Relaxed structures from a DFT study of interstitial H in amorphous In-Zn oxide (In:Zn = 1:1)

They can include metastable forms and reference structures, such as a clean host or a free molecule. Learned potentials proposed many of the starting structures, and made any amorphous part.

A periodic cell (HIn36O90Zn36, charge -1), relaxed in r2SCAN:
163
Lattice="12.7925 0 0 0 12.7925 0 0 0 12.7925" pbc="T T T"
Zn 9.145 9.729 0.105
O 2.911 3.947 0.266
O 11.772 6.325 0.406
O 8.473 5.903 0.534
In 12.588 0.885 0.624
In 6.585 6.875 0.635
O 1.824 1.424 0.718
Zn 4.811 3.348 0.655
In 0.342 8.012 0.729
O 11.892 3.058 0.829
O 7.389 8.917 0.822
O 8.636 2.69 0.875
In 5.765 12.617 0.928
O 3.783 12.066 1.032
O 10.581 0.654 1.226
O 1.961 6.842 1.194
O 7.751 0.023 1.333
O 1.466 10.149 1.317
Zn 12.171 4.948 1.656
O 9.551 10.123 1.947
In 3.429 9.842 1.967
Zn 2.307 3.489 2.136
Zn 7.402 1.87 2.211
In 10.339 2.617 2.223
In 2.501 0.207 2.382
O 5.832 3.033 2.362
Zn 8.884 5.786 2.458
O 5.841 6.842 2.544
O 12.263 8.642 2.48
In 9.552 12.143 2.495
O 0.466 12.597 2.455
O 0.822 4.559 2.832
O 10.428 4.675 2.927
In 7.64 9.482 2.864
Zn 2.257 6.302 3.011
Zn 10.493 8.667 2.981
O 5.443 9.93 2.951
In 0.23 10.508 3.006
O 8.886 7.613 3.058
O 5.748 0.21 3.239
O 2.871 2.008 3.302
O 3.616 4.801 3.285
O 8.899 1.346 3.394
H 7.705 4.949 3.412
O 3.107 8.175 3.448
In 5.787 4.965 3.488
O 2.949 11.409 3.746
O 11.272 11.678 3.812
In 4.827 1.95 3.997
O 11.619 2.168 3.973
O 8.351 11.262 4.048
Zn 12.461 0.454 4.126
In 5.108 8.114 4.127
Zn 4.849 11.363 4.254
Zn 0.12 3.645 4.395
Zn 7.199 12.685 4.58
Zn 10.177 4.955 4.872
O 7.111 8.658 4.872
O 0.865 9.747 4.907
Zn 9.869 1.75 4.984
O 10.378 9.082 4.969
O 5.539 3.568 5.137
O 1.72 6.262 5.103
Zn 8.865 7.728 5.051
O 5.014 6.319 5.248
In 3.278 4.774 5.377
In 10.067 11.114 5.436
O 4.083 0.811 5.617
O 1.681 3.356 5.616
In 2.27 8.202 5.56
O 0.898 0.129 5.671
O 9.14 3.395 5.723
Zn 2.317 1.528 5.815
O 3.858 9.601 5.795
In 2.25 11.232 5.84
O 5.994 11.455 5.834
O 11.854 4.446 5.893
O 9.559 6.332 6.029
Zn 12.101 9.134 5.977
O 7.287 1.079 6.11
O 10.329 0.423 6.304
Zn 0.302 5.888 6.446
In 7.105 3.172 6.551
In 7.01 9.811 6.609
O 12.348 7.555 7.01
O 11.608 10.848 6.973
O 8.636 10.999 7.012
Zn 12.205 0.15 7.08
In 5.361 0.196 7.19
In 10.552 3.336 7.302
In 5.447 6.264 7.283
O 3.817 4.718 7.395
Zn 0.952 3.297 7.478
O 3.168 7.46 7.493
O 1.696 9.993 7.53
In 8.58 0.279 7.616
O 7.124 4.982 7.576
O 5.971 8.429 7.732
In 10.512 6.972 7.799
O 3.687 11.773 7.786
O 2.317 1.863 7.855
O 12.159 2.183 7.936
O 5.743 2.241 8.011
In 3.753 9.476 7.978
O 0.948 5.115 8.244
O 9.406 8.639 8.264
O 8.899 2.394 8.405
Zn 10.15 10.455 8.361
O 10.352 4.965 8.542
Zn 0.206 10.576 8.519
In 3.892 2.962 8.599
O 0.415 12.57 8.792
O 6.787 12.628 8.838
In 2.811 6.002 8.993
In 2.502 0.087 9.144
In 8.34 4.799 9.3
O 9.606 12.264 9.338
O 5.057 6.264 9.367
Zn 12.301 5.24 9.611
In 6.218 7.968 9.835
O 11.581 10.231 9.757
In 12.644 1.527 9.925
O 4.232 1.182 10.013
Zn 9.468 1.478 10.007
O 11.365 6.847 10.039
O 4.334 9.297 9.96
In 6.249 1.633 10.099
Zn 9.004 8.453 10.117
O 3.449 4.194 10.216
O 8.048 6.678 10.211
O 6.852 3.697 10.47
O 7.427 9.578 10.503
In 7.749 11.649 10.545
O 1.752 1.628 10.679
O 0.034 3.754 10.725
Zn 11.909 8.573 10.677
Zn 5.247 4.972 10.814
O 2.474 6.716 10.957
Zn 11.015 11.629 11.033
O 2.598 11.773 11.045
O 7.931 1.024 11.145
O 10.971 1.561 11.134
Zn 4.216 10.814 11.212
Zn 1.924 3.473 11.307
O 9.628 4.408 11.257
Zn 3.586 8.128 11.514
Zn 11.217 3.419 11.842
O 5.57 7.594 11.808
O 10.071 8.489 11.76
O 0.6 9.01 11.755
In 10.111 6.401 11.899
O 5.968 11.501 11.869
In 3.21 0.803 12.045
O 9.326 11.476 11.997
O 12.599 12.198 11.969
Zn 1.158 10.818 12.185
In 7.832 4.043 12.381
Zn 6.088 9.558 12.381
Zn 2.549 5.759 12.589
Zn 9.035 0.655 12.734
O 5.093 1.585 12.658
O 5.858 4.865 12.713
O 4.053 9.494 12.791

A periodic cell (HIn36O90Zn36, charge -1), relaxed in HSE06:
163
Lattice="12.7925 0 0 0 12.7925 0 0 0 12.7925" pbc="T T T"
Zn 9.126 9.731 0.097
O 2.916 3.951 0.256
O 11.803 6.317 0.428
O 8.485 5.899 0.514
In 12.577 0.863 0.634
In 6.611 6.861 0.582
O 1.807 1.399 0.734
Zn 4.827 3.354 0.662
In 0.361 8.007 0.74
O 11.879 3.039 0.823
O 7.369 8.907 0.828
O 8.628 2.692 0.86
In 5.739 12.59 0.967
O 3.78 11.999 1.093
O 10.566 0.649 1.22
O 1.97 6.842 1.208
O 1.487 10.108 1.339
O 7.72 0.02 1.361
Zn 12.164 4.92 1.672
In 3.457 9.863 1.947
O 9.526 10.151 1.935
Zn 2.305 3.459 2.124
Zn 7.407 1.87 2.208
In 10.331 2.611 2.209
In 2.496 0.191 2.386
O 5.836 3.014 2.383
Zn 8.89 5.798 2.441
O 12.242 8.668 2.445
O 5.861 6.739 2.476
In 9.549 12.157 2.506
O 0.466 12.571 2.458
O 0.833 4.539 2.833
O 10.417 4.662 2.919
In 7.651 9.51 2.851
Zn 2.268 6.266 3.008
O 8.886 7.628 3.033
Zn 10.482 8.71 2.976
O 5.446 9.906 2.961
In 0.239 10.493 2.995
O 5.711 0.17 3.27
O 2.894 1.984 3.283
O 3.636 4.787 3.299
O 8.919 1.361 3.376
H 7.718 4.939 3.449
In 5.809 4.901 3.486
O 3.181 8.168 3.452
O 2.891 11.399 3.752
O 11.268 11.661 3.809
In 4.82 1.91 4.014
O 11.618 2.169 3.958
In 5.195 8.019 4.001
O 8.361 11.265 4.048
Zn 12.44 0.448 4.106
Zn 4.776 11.286 4.324
Zn 0.125 3.636 4.405
Zn 7.151 12.634 4.595
O 7.112 8.658 4.839
Zn 10.177 4.939 4.875
O 0.853 9.675 4.895
Zn 9.871 1.743 4.978
Zn 8.877 7.731 5.016
O 10.378 9.089 4.966
O 5.551 3.53 5.133
O 1.751 6.269 5.097
O 5.041 6.321 5.236
In 3.289 4.77 5.369
In 10.07 11.109 5.439
In 2.37 8.194 5.503
O 1.706 3.349 5.61
O 0.87 0.145 5.67
O 4.076 0.793 5.651
O 9.15 3.379 5.733
O 3.759 9.744 5.849
In 2.107 11.205 5.791
Zn 2.318 1.515 5.864
O 11.864 4.461 5.895
O 5.984 11.431 5.856
O 9.54 6.332 6.009
Zn 12.094 9.122 5.999
O 7.294 1.056 6.109
O 10.328 0.408 6.294
Zn 0.316 5.922 6.435
In 7.114 3.14 6.535
In 7.005 9.79 6.587
O 12.306 7.543 7.03
O 11.595 10.846 6.979
O 8.624 10.978 6.992
Zn 12.192 0.177 7.091
In 5.363 0.176 7.206
In 10.537 3.359 7.313
In 5.513 6.253 7.255
O 3.839 4.752 7.369
Zn 0.958 3.339 7.455
O 3.1 7.557 7.496
In 8.586 0.259 7.603
O 7.137 4.943 7.555
O 1.667 10.179 7.596
O 6.015 8.385 7.693
In 10.476 6.966 7.777
O 2.322 1.899 7.887
O 12.161 2.233 7.909
O 5.734 2.24 7.984
In 3.665 9.57 8.005
O 3.808 11.802 8.007
O 0.98 5.15 8.234
O 9.417 8.626 8.294
O 8.923 2.352 8.392
Zn 10.136 10.444 8.367
O 10.315 4.987 8.531
In 3.91 2.993 8.586
Zn 0.156 10.666 8.578
O 0.414 12.649 8.81
O 6.807 12.647 8.837
In 2.842 6.047 8.961
In 2.516 0.127 9.184
In 8.33 4.826 9.29
O 5.058 6.278 9.317
O 9.574 12.242 9.33
Zn 12.357 5.292 9.611
In 6.191 7.992 9.797
O 11.55 10.246 9.791
In 12.669 1.62 9.883
O 4.332 9.302 9.944
Zn 9.476 1.433 10.004
In 6.284 1.651 10.03
O 4.256 1.285 10.068
O 11.366 6.838 10.076
Zn 8.972 8.416 10.137
O 3.463 4.23 10.179
O 7.983 6.68 10.17
O 6.882 3.702 10.443
O 7.407 9.582 10.498
In 7.726 11.652 10.545
O 1.75 1.636 10.699
O 0.051 3.776 10.706
Zn 11.89 8.584 10.693
Zn 5.27 4.992 10.782
O 2.494 6.706 10.943
O 7.918 1.032 11.137
O 11.012 1.556 11.088
Zn 11.002 11.643 11.068
O 2.61 11.807 11.085
Zn 4.22 10.824 11.205
Zn 1.961 3.492 11.272
O 9.649 4.427 11.262
Zn 3.597 8.131 11.488
Zn 11.232 3.403 11.824
O 5.577 7.571 11.776
O 10.045 8.462 11.775
O 0.592 8.997 11.772
In 10.167 6.39 11.926
O 5.966 11.502 11.888
O 9.29 11.483 11.993
O 12.575 12.143 12.048
In 3.202 0.828 12.064
Zn 1.164 10.802 12.214
In 7.857 4.043 12.355
Zn 6.091 9.547 12.359
Zn 2.557 5.772 12.595
O 5.887 4.841 12.681
Zn 8.983 0.641 12.751
O 5.028 1.548 12.782
O 4.067 9.48 12.778

A periodic cell (In36O90Zn36), relaxed in r2SCAN:
162
Lattice="12.7925 0 0 0 12.7925 0 0 0 12.7925" pbc="T T T"
Zn 9.162 9.738 0.089
O 2.912 3.967 0.258
O 8.492 5.904 0.427
In 12.608 0.886 0.634
O 11.381 6.381 0.637
Zn 4.809 3.356 0.65
In 6.641 6.848 0.659
O 1.842 1.452 0.758
O 8.65 2.677 0.846
O 11.909 3.094 0.785
In 0.193 8.062 0.763
O 7.403 8.901 0.827
In 5.765 12.59 0.941
O 3.776 12.018 1.054
O 10.602 0.689 1.223
O 1.515 6.547 1.184
O 7.753 0.031 1.321
O 1.462 10.1 1.31
Zn 12.365 4.954 1.509
Zn 9.72 6.195 1.949
In 3.444 9.856 1.937
O 9.56 10.171 1.916
Zn 2.273 3.407 2.096
Zn 7.417 1.875 2.188
In 10.351 2.665 2.203
In 2.534 0.207 2.412
O 5.883 3.102 2.374
In 9.561 12.181 2.491
O 0.497 12.595 2.462
O 6.012 6.745 2.623
O 12.274 8.658 2.572
O 0.798 4.446 2.844
In 7.659 9.49 2.849
O 5.441 9.9 2.936
O 10.329 4.662 2.957
Zn 2.135 6.276 2.998
O 8.978 7.627 2.995
In 0.292 10.523 3.032
Zn 10.505 8.849 3.062
O 5.746 0.188 3.233
O 2.93 2.004 3.311
O 3.502 4.801 3.3
O 8.892 1.35 3.38
O 3.111 8.107 3.353
In 5.593 4.952 3.492
O 2.942 11.386 3.762
O 11.283 11.667 3.804
In 4.875 1.933 4.014
O 11.595 2.144 3.958
O 8.366 11.255 4.036
Zn 12.464 0.449 4.125
In 5.104 8.107 4.121
Zn 4.847 11.321 4.261
Zn 0.059 3.618 4.408
Zn 7.199 12.658 4.576
Zn 10.106 4.959 4.849
O 7.125 8.635 4.827
O 0.876 9.741 4.93
Zn 9.857 1.749 4.966
Zn 8.875 7.686 4.974
O 10.354 9.096 5.026
O 5.62 3.575 5.098
O 1.631 6.28 5.08
O 4.94 6.312 5.234
In 3.153 4.796 5.397
In 10.078 11.142 5.441
In 2.27 8.189 5.532
O 4.097 0.818 5.625
O 1.632 3.331 5.627
O 0.906 0.125 5.668
O 9.115 3.382 5.717
Zn 2.326 1.523 5.819
O 3.876 9.55 5.753
O 6 11.413 5.826
O 11.806 4.452 5.877
In 2.254 11.228 5.865
O 9.48 6.311 6.029
Zn 12.103 9.142 6.002
O 7.273 1.056 6.103
O 10.328 0.441 6.306
Zn 0.23 5.892 6.448
In 7.116 3.153 6.561
In 7.058 9.774 6.585
O 12.296 7.555 7.031
O 11.629 10.872 6.972
O 8.638 11.013 7.001
Zn 12.216 0.158 7.08
In 5.371 0.166 7.178
In 10.546 3.331 7.283
In 5.424 6.245 7.267
O 3.803 4.699 7.373
Zn 0.944 3.276 7.496
O 3.174 7.43 7.47
O 1.715 9.959 7.532
In 8.575 0.281 7.61
O 7.1 4.972 7.569
O 5.987 8.405 7.707
In 10.445 6.973 7.774
O 3.684 11.751 7.766
O 2.316 1.85 7.865
O 12.146 2.173 7.943
O 5.73 2.228 7.994
In 3.778 9.442 7.956
O 0.945 5.11 8.218
O 9.393 8.677 8.23
Zn 10.166 10.488 8.348
O 8.871 2.422 8.404
O 10.358 4.969 8.521
Zn 0.229 10.575 8.516
In 3.89 2.955 8.597
O 0.441 12.564 8.79
O 6.783 12.624 8.832
In 2.8 5.993 8.985
In 2.524 0.076 9.153
In 8.331 4.746 9.269
O 9.6 12.277 9.328
O 5.057 6.26 9.362
Zn 12.286 5.213 9.562
O 11.59 10.252 9.748
In 6.247 7.944 9.814
In 12.652 1.507 9.925
O 4.361 9.277 9.944
O 4.236 1.185 10.037
Zn 9.463 1.487 9.996
O 11.385 6.829 10.045
In 6.257 1.636 10.061
Zn 9.001 8.545 10.078
O 3.434 4.201 10.201
O 8.143 6.675 10.164
O 6.819 3.699 10.461
O 7.403 9.588 10.496
In 7.742 11.665 10.549
Zn 11.886 8.583 10.644
O 1.75 1.613 10.704
O 0.031 3.756 10.715
Zn 5.232 4.974 10.822
O 2.477 6.729 10.951
Zn 11.025 11.647 11.037
O 7.923 1.036 11.137
O 10.971 1.528 11.12
O 2.609 11.756 11.056
O 9.6 4.338 11.185
Zn 4.226 10.788 11.206
Zn 1.925 3.464 11.297
Zn 3.656 8.09 11.481
In 9.998 6.398 11.693
O 10.06 8.509 11.716
Zn 11.194 3.393 11.805
O 5.631 7.56 11.805
O 0.538 8.99 11.786
O 5.966 11.489 11.878
O 9.328 11.49 11.985
O 12.616 12.193 11.983
In 3.206 0.79 12.062
Zn 1.158 10.795 12.187
In 7.823 4.019 12.365
Zn 6.118 9.537 12.361
Zn 2.467 5.762 12.561
Zn 9.045 0.669 12.726
O 5.057 1.57 12.739
O 5.86 4.862 12.72
O 4.074 9.448 12.777
